Computed values

formula & symmetry & theory & mean density of states in a window of roughly ±0.4 eV centred on E$_{F}$ [states/eV per atom] \\
\hline
Na$_{2}$N$_{2}$Cl & C2/m & vdW-DF3-opt2 & 0.421 \\
Rh$_{3}$Ti & R-3m & LDA & 0.915 \\
PdTaHfSb$_{3}$ & I2$_{1}$2$_{1}$2$_{1}$ & HISS & 0.395 \\
InCu$_{2}$Rh & Cmmm & optPBE-vdW & 0.302 \\